First-principles data

Task: estimate the r2SCAN on HSE06 geometries result for substitutional zirconium (Zr_C) in cubic diamond (carbon) (charge -1, spin 1/2, about D2d symmetry, nucleus: C with 4 C at 1.53 to 1.57 Å, 2.96 Å from the atom with the most spin, mean of 8 alike) (remark: in a test radical the isotropic part was over 25% off the all-electron value).
Answer: isotropic ¹³C hyperfine coupling constant 9.13 MHz and ¹³C anisotropic hyperfine parameter b (A∥ = a + 2b) 0.36 MHz